Relaxed structures from a DFT study of these cases:
- a Si vacancy with added H near the interface of SiO2 on Si(001) (model 2)
- a Si vacancy near the interface of SiO2 on Si(001) (model 2)

They can include metastable forms and reference structures, such as a clean host or a free molecule. Learned potentials proposed many of the starting structures, and made any amorphous part.

A periodic cell (H7O84Si166, charge +1), relaxed in r2SCAN:
257
Lattice="12.1738 0 0 0 12.1738 0 0.0833 -0.0539 29.9199" pbc="T T T"
H 12.125 8.207 0.062
Si 9.056 6.955 0.189
Si 7.016 10.76 0.545
Si 4.106 5.271 0.669
O 7.851 7.944 0.668
Si 0.934 0.417 0.82
O 8.602 5.584 0.924
H 3.529 1.245 1.14
Si 10.052 3.018 1.095
O 3.89 6.824 1.07
Si 11.156 7.767 1.08
Si 4.915 1.775 1.226
Si 0.015 4.104 1.222
O 2.048 11.439 1.161
Si 10.903 11.654 1.257
Si 7.317 8.855 1.942
O 2.988 9.116 1.905
Si 6.147 0.067 2.223
Si 8.731 4.606 2.232
Si 1.13 2.345 2.301
Si 4.737 3.776 2.371
Si 3.547 7.666 2.425
Si 9.92 1.159 2.489
Si 12.051 6.082 2.458
Si 10.991 9.665 2.464
Si 2.514 10.58 2.471
Si 6.737 4.287 3.54
Si 5.594 8.015 3.52
Si 7.93 0.672 3.648
Si 9.034 9.203 3.629
Si 4.361 11.507 3.634
Si 2.957 3.016 3.681
Si 1.794 6.686 3.702
Si 10.274 5.475 3.821
Si 0.63 10.235 3.836
Si 11.646 1.822 3.882
Si 6.134 6.138 4.905
Si 3.676 1.177 4.985
Si 7.309 2.493 4.999
Si 4.955 9.724 5.038
Si 8.497 11.006 5.034
Si 2.392 4.849 5.052
Si 9.643 7.364 5.052
Si 0.045 12.118 5.145
Si 10.972 3.671 5.159
Si 1.227 8.441 5.17
Si 4.292 5.49 6.311
Si 1.895 0.572 6.432
Si 5.487 1.84 6.358
Si 9.115 3.053 6.434
Si 7.864 6.711 6.414
Si 11.51 7.898 6.439
Si 3.109 9.102 6.411
Si 6.726 10.359 6.436
Si 10.334 11.556 6.43
Si 0.619 4.283 6.488
Si 6.098 0.022 7.749
Si 4.882 3.673 7.723
Si 9.738 1.224 7.783
Si 1.25 2.413 7.78
Si 8.509 4.889 7.781
Si 12.151 6.099 7.825
Si 3.686 7.279 7.752
Si 7.311 8.523 7.804
Si 10.946 9.735 7.795
Si 2.487 10.925 7.789
Si 7.914 0.602 9.123
Si 11.592 1.803 9.141
Si 3.067 3.058 9.123
Si 6.686 4.268 9.132
Si 1.841 6.722 9.131
Si 5.471 7.923 9.141
Si 0.63 10.327 9.132
Si 4.299 11.574 9.136
Si 10.335 5.472 9.171
Si 9.157 9.093 9.173
Si 3.66 1.221 10.495
Si 7.273 2.418 10.485
Si 10.956 3.628 10.497
Si 2.449 4.89 10.478
Si 6.108 6.114 10.492
Si 1.235 8.528 10.532
Si 4.877 9.756 10.507
Si 8.535 10.95 10.471
Si 12.184 12.136 10.51
Si 9.808 7.291 10.575
Si 9.117 2.966 11.816
Si 0.62 4.292 11.837
Si 4.271 5.524 11.838
Si 6.716 10.382 11.827
Si 1.867 0.541 11.867
Si 5.452 1.807 11.894
Si 7.928 6.74 11.859
Si 3.045 9.18 11.879
Si 10.363 11.472 11.858
Si 11.662 7.869 11.992
Si 1.178 2.423 13.117
Si 8.508 4.834 13.091
Si 9.688 1.104 13.172
Si 4.879 3.727 13.235
Si 3.732 7.373 13.191
Si 7.414 8.637 13.206
Si 6.03 12.134 13.247
Si 10.993 9.707 13.333
Si 2.422 10.939 13.348
Si 0.17 6.026 13.384
Si 11.539 1.76 14.433
Si 3.07 2.817 14.395
Si 10.28 5.439 14.469
Si 5.582 8.039 14.475
Si 7.867 0.502 14.574
Si 6.752 4.286 14.558
Si 9.163 9.159 14.731
Si 4.271 11.492 14.711
Si 2.139 6.71 14.764
Si 0.585 10.366 14.754
Si 10.769 3.529 15.725
H 1.611 4.04 15.742
Si 7.344 2.399 15.83
Si 6.313 6.257 15.775
Si 9.391 7.096 15.894
Si 12.099 0.127 16
Si 3.615 1.219 15.994
Si 1.149 8.453 16.049
Si 4.865 9.607 16.105
Si 8.472 10.985 16.145
O 7.836 6.665 16.433
Si 3.908 6.164 16.668
Si 0.486 4.212 16.797
Si 11.543 7.175 17.105
Si 10.062 0.26 17.234
Si 5.505 2.018 17.171
Si 9.253 2.535 17.191
O 0.247 5.783 17.189
Si 3.175 8.351 17.317
Si 1.738 0.807 17.356
Si 6.714 10.062 17.545
O 5.249 3.499 17.791
H 2.132 11.828 18.202
O 5.889 1.011 18.384
Si 4.109 4.505 18.363
Si 1.423 2.903 18.462
O 9.101 3.335 18.63
O 11.315 7.537 18.672
O 2.861 3.576 18.818
O 10.422 10.004 18.801
O 3.074 8.592 18.934
Si 5.942 11.697 19.025
Si 10.59 11.541 19.303
O 8.828 8.023 19.417
Si 7.263 8.509 19.367
O 6.275 7.211 19.451
Si 10.357 8.545 19.485
O 4.465 11.37 19.606
O 4.711 5.149 19.712
O 0.537 2.932 19.808
O 12.107 11.799 19.838
Si 8.93 3.12 20.234
O 6.962 11.684 20.28
O 8.021 1.822 20.486
Si 5.341 6.395 20.515
Si 2.96 8.372 20.542
O 9.589 11.845 20.545
H 7.01 9.274 20.604
O 2.339 0.075 20.844
O 10.361 2.821 20.901
O 1.458 7.93 20.943
O 11.01 8.711 20.943
Si 8.162 0.3 21.005
O 8.239 4.388 20.958
O 4.102 7.319 21.016
Si 3.652 11.302 21.002
Si 0.763 -0.035 21.201
Si 11.933 2.76 21.209
O 3.227 9.775 21.276
Si 12.207 7.933 21.718
O 0.196 1.338 21.828
O 6.218 5.835 21.762
O 11.707 6.402 21.778
Si 7.285 4.704 22.244
O 4.588 11.761 22.225
O 0.11 3.89 22.281
O 0.615 10.973 22.277
H 8.051 0.194 22.459
O 6.558 3.327 22.711
Si 11.966 5.32 22.939
O 0.102 8.638 23.181
O 8.153 5.211 23.523
Si 12.191 10.215 23.56
O 1.085 5.822 23.741
Si 4.576 0.015 23.782
O 4.902 1.587 23.808
O 10.678 10.751 23.779
O 10.724 5.322 23.949
Si 6.081 2.63 24.101
O 3.108 11.883 24.387
Si 9.343 4.802 24.562
O 5.686 11.415 24.646
O 9.486 3.189 24.686
O 7.292 1.84 24.849
O 8.182 10.65 24.78
O 5.556 6.387 24.945
O 0.925 10.506 24.873
O 3.201 5.209 24.987
O 6.286 8.899 24.962
Si 9.703 11.109 25.023
O 5.495 3.786 25.05
O 9.645 0.553 25.213
Si 1.621 5.417 25.195
Si 8.808 1.926 25.431
Si 6.704 10.404 25.363
Si 4.71 5.114 25.479
Si 2.354 10.978 25.487
O 0.929 3.999 25.617
Si 6.003 7.619 25.888
O 3.268 9.707 25.893
O 9.132 5.479 26.021
O 1.283 6.636 26.211
O 10.293 10.203 26.223
O 2.893 2.481 26.504
O 7.333 7.259 26.732
O 0.427 1.575 26.833
Si 1.36 2.925 26.761
O 4.818 7.918 26.945
O 2.131 11.78 26.87
O 8.781 2.252 27.012
O 6.656 10.547 26.995
H 3.599 2.616 27.145
O 4.696 5.164 27.098
Si 8.237 6.031 27.255
Si 3.696 9.011 27.301
O 11.994 8.512 27.494
Si 1.07 7.444 27.6
Si 11.111 9.888 27.569
Si 0.887 0.245 27.673
O 7.274 4.811 27.74
O 11.995 11.22 27.858
O 2.395 8.316 27.962
O 5.395 2.922 28.073
Si 5.738 4.515 28.133
O 1.169 3.699 28.151
O 5.484 0.304 28.275
O 4.391 10.072 28.325
Si 5.809 10.877 28.365
O 9.268 0.168 28.496
Si 8.867 1.739 28.527
O 9.123 6.586 28.503
O 0.886 6.286 28.738
O 9.987 9.8 28.76
Si 5.848 1.689 29.037
O 1.274 0.746 29.17
O 7.442 1.846 29.277
Si 1.299 4.801 29.302
O 9.867 2.657 29.406
O 5.473 5.136 29.594
Si 9.379 11.109 29.581
O 2.862 4.758 29.78

A periodic cell (H7O84Si166, net moment 1 μB), relaxed in r2SCAN:
257
Lattice="12.1738 0 0 0 12.1738 0 0.0833 -0.0539 29.9199" pbc="T T T"
H 12.126 8.195 0.054
Si 9.062 6.943 0.188
Si 7.024 10.75 0.548
Si 4.115 5.259 0.67
O 7.856 7.933 0.662
Si 0.943 0.409 0.824
O 8.608 5.571 0.919
H 3.539 1.236 1.131
Si 10.062 3.007 1.094
O 3.901 6.813 1.064
Si 11.163 7.755 1.079
Si 4.925 1.766 1.225
Si 0.025 4.092 1.221
O 2.057 11.428 1.154
Si 10.912 11.644 1.257
Si 7.327 8.841 1.944
O 3.003 9.105 1.894
Si 6.155 0.058 2.224
Si 8.74 4.595 2.231
Si 1.141 2.335 2.303
Si 4.747 3.765 2.373
Si 3.558 7.655 2.422
Si 9.93 1.149 2.489
Si 12.062 6.071 2.455
Si 11 9.653 2.462
Si 2.526 10.567 2.465
Si 6.749 4.275 3.541
Si 5.603 8.001 3.519
Si 7.94 0.661 3.649
Si 9.044 9.19 3.627
Si 4.368 11.495 3.633
Si 2.968 3.004 3.684
Si 1.806 6.675 3.7
Si 10.284 5.462 3.818
Si 0.644 10.22 3.83
Si 11.657 1.811 3.882
Si 6.145 6.126 4.908
Si 3.688 1.164 4.988
Si 7.32 2.48 5.001
Si 9.653 7.349 5.049
Si 4.965 9.711 5.037
Si 8.508 10.993 5.033
Si 2.403 4.839 5.052
Si 0.061 12.104 5.138
Si 10.983 3.66 5.159
Si 1.237 8.428 5.168
Si 4.302 5.477 6.313
Si 1.906 0.558 6.433
Si 5.498 1.827 6.362
Si 9.128 3.041 6.434
Si 7.876 6.699 6.416
Si 11.519 7.882 6.437
Si 3.118 9.089 6.41
Si 6.735 10.347 6.434
Si 10.353 11.54 6.421
Si 0.63 4.269 6.489
Si 4.894 3.66 7.727
Si 6.109 0.006 7.751
Si 9.762 1.206 7.773
Si 1.265 2.401 7.782
Si 8.522 4.876 7.783
Si 12.163 6.085 7.827
Si 3.695 7.267 7.754
Si 7.322 8.512 7.805
Si 10.957 9.718 7.79
Si 2.498 10.91 7.789
Si 7.941 0.586 9.109
Si 11.607 1.788 9.143
Si 3.079 3.042 9.131
Si 6.701 4.253 9.133
Si 1.852 6.706 9.136
Si 5.481 7.91 9.14
Si 0.635 10.312 9.129
Si 4.305 11.564 9.139
Si 10.349 5.455 9.175
Si 9.168 9.083 9.173
Si 3.674 1.204 10.503
Si 7.302 2.391 10.465
Si 10.978 3.614 10.504
Si 2.46 4.876 10.487
Si 6.112 6.1 10.492
Si 1.242 8.515 10.533
Si 4.881 9.741 10.507
Si 8.547 10.94 10.474
Si 0.031 12.12 10.508
Si 9.818 7.279 10.572
Si 9.13 2.958 11.813
Si 4.286 5.498 11.848
Si 6.72 10.377 11.824
Si 1.862 0.551 11.876
Si 5.491 1.807 11.869
Si 0.639 4.264 11.854
Si 7.935 6.73 11.852
Si 3.048 9.169 11.885
Si 10.375 11.472 11.858
Si 11.667 7.857 11.993
Si 1.25 2.419 13.149
Si 8.519 4.828 13.088
Si 9.715 1.108 13.181
Si 4.904 3.67 13.199
Si 3.724 7.352 13.192
Si 7.412 8.627 13.197
Si 6.036 12.13 13.239
Si 10.998 9.701 13.33
Si 2.429 10.937 13.345
Si 0.175 6.011 13.383
Si 11.572 1.785 14.434
Si 3.097 2.949 14.474
Si 6.749 4.276 14.532
Si 10.283 5.433 14.473
Si 5.579 8.022 14.466
Si 7.874 0.503 14.567
Si 9.158 9.156 14.721
Si 4.272 11.497 14.719
Si 2.129 6.69 14.773
Si 0.588 10.358 14.756
Si 10.752 3.525 15.74
Si 7.322 2.397 15.822
H 1.504 4.286 15.767
Si 6.301 6.237 15.759
Si 9.372 7.096 15.887
Si 12.104 0.132 15.994
Si 3.618 1.23 15.955
Si 1.127 8.434 16.059
Si 4.856 9.596 16.08
Si 8.475 10.984 16.14
O 7.821 6.657 16.427
Si 3.9 6.151 16.657
Si 0.43 4.275 16.825
Si 11.483 7.207 17.145
Si 10.061 0.272 17.228
Si 5.481 2.007 17.157
Si 9.222 2.534 17.18
Si 1.751 0.817 17.328
O 0.116 5.798 17.343
Si 3.171 8.341 17.302
Si 6.702 10.051 17.524
O 5.229 3.482 17.804
H 2.129 11.852 18.203
O 5.911 1.011 18.372
Si 1.395 2.912 18.423
Si 4.087 4.493 18.355
O 9.074 3.324 18.634
O 11.245 7.64 18.692
O 2.827 3.584 18.816
O 3.081 8.603 18.923
O 10.297 10.065 18.879
Si 5.959 11.697 19.002
Si 10.571 11.6 19.324
O 6.242 7.192 19.437
Si 7.196 8.518 19.374
O 8.764 8.056 19.522
Si 10.285 8.601 19.543
O 4.489 11.383 19.614
O 4.681 5.133 19.717
O 0.502 2.913 19.774
O 12.108 11.786 19.844
Si 8.907 3.138 20.235
O 7.011 11.68 20.237
O 7.97 1.867 20.533
Si 5.309 6.384 20.506
Si 2.951 8.382 20.524
H 6.855 9.278 20.595
O 9.621 11.97 20.591
O 2.346 0.083 20.848
O 10.337 2.839 20.911
O 1.441 7.961 20.922
Si 8.149 0.337 21.012
O 8.229 4.419 20.955
O 4.075 7.314 21.013
O 10.984 8.748 20.986
Si 3.659 11.307 20.994
Si 0.767 -0.023 21.196
Si 11.917 2.766 21.183
O 3.229 9.781 21.267
Si 12.2 7.958 21.713
O 0.191 1.35 21.817
O 6.19 5.839 21.763
O 11.705 6.425 21.775
O 0.112 3.905 22.244
Si 7.271 4.721 22.238
O 4.593 11.754 22.228
O 0.63 10.998 22.293
H 7.995 0.193 22.461
O 6.554 3.34 22.716
Si 11.963 5.326 22.917
O 0.125 8.649 23.185
O 8.142 5.223 23.522
Si 12.203 10.226 23.561
O 1.08 5.815 23.735
Si 4.583 0.013 23.78
O 4.906 1.585 23.805
O 10.685 10.752 23.781
O 10.72 5.317 23.929
Si 6.081 2.634 24.098
O 3.117 11.884 24.394
Si 9.339 4.806 24.548
O 5.692 11.415 24.65
O 9.48 3.193 24.678
O 8.187 10.642 24.782
O 7.289 1.844 24.852
O 5.553 6.383 24.947
O 0.928 10.515 24.884
O 3.196 5.21 24.987
O 6.286 8.895 24.96
Si 9.707 11.109 25.02
O 5.487 3.781 25.054
O 9.643 0.554 25.206
Si 1.615 5.412 25.188
Si 8.808 1.928 25.426
Si 6.708 10.4 25.363
Si 4.704 5.111 25.48
Si 2.361 10.98 25.491
O 0.927 3.991 25.612
Si 6.005 7.616 25.886
O 3.273 9.706 25.895
O 9.137 5.481 26.012
O 1.278 6.63 26.206
O 10.298 10.206 26.224
O 2.897 2.481 26.49
O 7.337 7.256 26.727
O 0.434 1.568 26.833
Si 1.364 2.92 26.756
O 4.821 7.915 26.945
O 2.144 11.78 26.877
O 8.793 2.25 27.009
O 6.66 10.538 26.995
H 3.603 2.6 27.135
O 4.692 5.158 27.1
Si 8.241 6.026 27.248
Si 3.7 9.008 27.302
O 11.997 8.506 27.49
Si 1.073 7.437 27.597
Si 11.117 9.885 27.568
Si 0.895 0.24 27.677
O 7.273 4.806 27.725
O 12.006 11.212 27.858
O 2.398 8.309 27.957
O 5.4 2.913 28.067
O 1.181 3.694 28.146
Si 5.74 4.506 28.129
O 5.493 0.297 28.273
O 4.396 10.067 28.326
Si 5.818 10.869 28.369
O 9.274 0.162 28.492
Si 8.876 1.734 28.523
O 9.126 6.576 28.498
O 0.895 6.276 28.734
O 9.992 9.795 28.757
Si 5.855 1.683 29.037
O 1.28 0.743 29.172
O 7.45 1.843 29.269
Si 1.308 4.791 29.303
O 9.876 2.65 29.402
O 5.481 5.123 29.591
Si 9.386 11.104 29.582
O 2.873 4.75 29.776

A periodic cell (H7O84Si166, charge -1), relaxed in r2SCAN:
257
Lattice="12.1738 0 0 0 12.1738 0 0.0833 -0.0539 29.9199" pbc="T T T"
H 12.084 8.144 0.072
Si 9.034 6.915 0.218
Si 7.006 10.709 0.564
Si 4.094 5.214 0.659
O 7.816 7.891 0.686
Si 0.897 0.387 0.857
O 8.576 5.529 0.921
H 3.488 1.198 1.116
Si 10.037 2.981 1.118
O 3.838 6.762 1.063
Si 11.126 7.724 1.11
Si 4.874 1.721 1.227
Si 0.003 4.071 1.236
O 2.006 11.392 1.161
Si 10.875 11.615 1.293
O 2.945 9.065 1.894
Si 7.282 8.803 1.965
Si 6.108 0.017 2.232
Si 8.698 4.561 2.244
Si 1.095 2.309 2.335
Si 4.705 3.724 2.372
Si 3.505 7.614 2.422
Si 9.88 1.122 2.509
Si 12.017 6.038 2.484
Si 10.952 9.62 2.491
Si 2.473 10.529 2.473
Si 5.545 7.966 3.526
Si 6.699 4.237 3.553
Si 8.989 9.156 3.65
Si 4.311 11.462 3.638
Si 7.885 0.631 3.664
Si 2.927 2.98 3.7
Si 1.76 6.648 3.72
Si 10.229 5.431 3.838
Si 11.601 1.787 3.908
Si 0.595 10.194 3.852
Si 6.082 6.089 4.918
Si 3.636 1.134 5
Si 7.256 2.442 5.024
Si 4.896 9.679 5.041
Si 8.444 10.962 5.05
Si 2.348 4.811 5.071
Si 9.589 7.315 5.071
Si 10.917 3.63 5.188
Si 1.181 8.4 5.189
Si 12.174 12.078 5.16
Si 4.243 5.445 6.337
Si 1.849 0.538 6.444
Si 5.435 1.788 6.396
Si 7.802 6.671 6.434
Si 3.06 9.065 6.43
Si 6.655 10.326 6.441
Si 10.283 11.515 6.441
Si 9.055 3.01 6.46
Si 0.571 4.245 6.507
Si 11.456 7.854 6.451
Si 9.675 1.172 7.802
Si 1.198 2.374 7.797
Si 4.825 3.625 7.754
Si 8.438 4.847 7.805
Si 12.095 6.061 7.843
Si 3.63 7.239 7.773
Si 7.226 8.495 7.807
Si 10.889 9.689 7.802
Si 2.438 10.894 7.8
Si 6.03 12.135 7.796
Si 11.53 1.76 9.146
Si 0.577 10.294 9.127
Si 7.851 0.567 9.16
Si 3.01 3.002 9.157
Si 6.62 4.229 9.172
Si 10.269 5.438 9.18
Si 1.786 6.682 9.152
Si 5.403 7.885 9.174
Si 9.062 9.088 9.154
Si 4.221 11.521 9.195
Si 7.2 2.374 10.525
Si 10.891 3.584 10.497
Si 2.387 4.843 10.496
Si 6.029 6.08 10.532
Si 9.689 7.291 10.527
Si 1.185 8.507 10.535
Si 8.482 10.919 10.514
Si 12.139 12.092 10.506
Si 3.595 1.17 10.554
Si 4.777 9.684 10.575
Si 9.056 2.933 11.835
Si 0.555 4.217 11.828
Si 6.633 10.357 11.845
Si 1.771 0.494 11.904
Si 4.2 5.457 11.885
Si 7.861 6.715 11.877
Si 11.52 7.923 11.881
Si 10.325 11.495 11.884
Si 5.383 1.808 11.957
Si 2.957 9.065 11.999
Si 1.127 2.355 13.144
Si 8.423 4.795 13.109
Si 9.705 1.13 13.229
Si 12.092 6.06 13.163
Si 7.291 8.605 13.218
Si 4.77 3.678 13.307
Si 3.553 7.186 13.342
Si 10.961 9.724 13.334
Si 5.989 12.114 13.277
Si 2.36 10.88 13.408
Si 10.209 5.457 14.414
Si 11.47 1.958 14.541
Si 5.476 7.935 14.525
Si 7.846 0.537 14.567
Si 2.886 2.983 14.567
Si 6.683 4.28 14.586
Si 1.657 6.49 14.685
Si 9.082 9.245 14.669
Si 4.234 11.476 14.747
Si 0.547 10.289 14.86
Si 7.509 2.469 15.833
Si 9.394 7.215 15.767
Si 3.702 1.263 15.943
Si 1.496 4.376 15.914
H 3.899 5.47 15.87
Si 6.439 6.264 15.865
Si 12.151 0.208 15.961
Si 11.24 4.059 16.003
Si 1.063 8.236 16.146
Si 4.849 9.583 16.107
Si 8.512 11.065 16.145
O 7.927 6.742 16.446
Si 9.519 2.766 17.132
Si 4.433 6.181 17.077
Si 11.309 7.018 17.141
Si 10.144 0.398 17.216
Si 5.643 1.993 17.16
O 11.502 5.402 17.152
Si 1.786 1.056 17.279
Si 3.219 8.245 17.299
Si 6.765 10.014 17.503
O 5.408 3.388 17.964
Si 1.637 3.337 18.074
O 5.936 0.902 18.331
H 2.092 0.118 18.384
O 8.988 3.417 18.582
Si 4.399 4.456 18.623
O 11.159 7.473 18.707
O 10.509 10.06 18.691
O 2.987 3.718 18.93
O 3.096 8.517 18.925
Si 6.033 11.619 19.005
O 0.44 3.553 19.188
Si 10.677 11.593 19.244
Si 7.244 8.537 19.394
O 6.404 7.124 19.492
Si 10.393 8.655 19.478
O 4.592 11.226 19.646
O 8.835 8.26 19.653
O 12.182 11.807 19.847
O 5.03 4.922 20.041
Si 9.008 3.159 20.171
O 7.066 11.698 20.254
O 8.147 1.852 20.544
Si 3.033 8.26 20.518
O 9.683 11.837 20.516
O 10.522 2.848 20.628
Si 5.52 6.343 20.624
H 6.75 9.287 20.569
Si 12.102 3.146 20.669
O 11.21 8.934 20.842
O 2.468 12.133 20.824
O 1.54 7.774 20.934
Si 8.269 0.303 20.979
O 8.396 4.401 21.027
O 4.198 7.223 20.986
Si 3.742 11.167 21.008
Si 0.899 0.229 21.065
O 0.693 1.82 21.176
O 3.26 9.656 21.288
Si 0.154 8.146 21.696
O 0.151 4.284 21.787
O 6.444 5.961 21.907
O 11.585 6.776 22.078
Si 7.439 4.735 22.299
O 4.639 11.594 22.278
H 8.149 0.161 22.434
O 0.517 11.707 22.465
O 6.643 3.381 22.724
Si 12.009 5.44 22.852
O 0.451 9.09 22.977
Si 0.106 10.573 23.519
O 8.291 5.173 23.613
O 5.021 1.544 23.685
O 1.171 5.76 23.686
Si 4.659 -0.018 23.783
O 10.698 10.774 23.798
O 10.872 5.14 23.947
Si 6.143 2.622 24.061
O 3.209 11.965 24.47
Si 9.482 4.737 24.622
O 5.748 11.406 24.697
O 7.341 1.837 24.834
O 9.577 3.13 24.797
O 8.223 10.591 24.797
O 5.585 6.328 24.922
O 6.32 8.859 24.943
O 0.947 10.746 24.904
O 5.481 3.716 25.038
O 3.219 5.186 25.03
Si 9.732 11.075 25.052
Si 1.631 5.366 25.168
O 9.653 0.507 25.304
Si 6.747 10.356 25.378
Si 8.824 1.886 25.487
Si 4.737 5.063 25.478
Si 2.408 11.063 25.534
O 0.952 3.939 25.586
Si 6.034 7.568 25.853
O 3.252 9.722 25.883
O 9.262 5.452 26.072
O 1.239 6.574 26.186
O 10.327 10.154 26.237
O 2.912 2.495 26.547
O 7.366 7.193 26.691
O 0.453 1.53 26.832
Si 1.361 2.896 26.764
O 4.831 7.893 26.884
O 6.693 10.474 27.013
O 2.212 11.796 26.963
O 8.715 2.203 27.065
O 4.761 5.126 27.096
H 3.597 2.587 27.216
Si 8.29 5.995 27.257
Si 3.709 8.981 27.26
O 12.015 8.47 27.503
Si 1.081 7.391 27.581
Si 11.14 9.85 27.586
Si 0.911 0.222 27.709
O 7.324 4.776 27.749
O 2.421 8.252 27.908
O 12.041 11.172 27.864
O 5.452 2.88 28.085
O 1.104 3.68 28.139
Si 5.786 4.475 28.144
O 5.515 0.254 28.268
O 4.408 10.021 28.303
Si 5.83 10.823 28.372
O 9.274 0.121 28.517
O 9.127 6.579 28.523
Si 8.854 1.686 28.573
O 0.912 6.253 28.739
O 10.013 9.765 28.773
Si 5.854 1.634 29.059
O 1.23 0.747 29.21
Si 1.293 4.759 29.306
O 7.443 1.773 29.353
O 9.86 2.619 29.424
O 5.48 5.099 29.598
Si 9.38 11.059 29.603
O 2.871 4.684 29.738
